Compound & Space group & Case & Method & Remark & Isotropic ⁸⁷Sr hyperfine coupling a [MHz] & Axial ⁸⁷Sr hyperfine coupling b (A∥ = a + 2b) [MHz] \\
\hline
tetragonal SrTiO3 & I4/mcm & Na on Sr's site next to Na on Sr's site, charge -1, spin 1/2, about C1 symmetry, nucleus: Sr with 12 O at 2.63 to 2.92 Å, 2.92 Å from the atom with the most spin & HSE06 & this charge is never the stable one; some of the distortion may be the host's own; the isotropic part lacks core polarization & 3.59 & -0.15 \\